First-principles data

Compound; Symmetry; System; Method; Electronic density of states near the Fermi level (within about 0.4 eV) [states/eV per atom]
hexagonal Co3SrB2; #191; neutral Sr vacancy, calculated in a cell of 36 atoms; optB86b-vdW; 0.611
InAlTe3; R3m; -; mBEEF; 0.308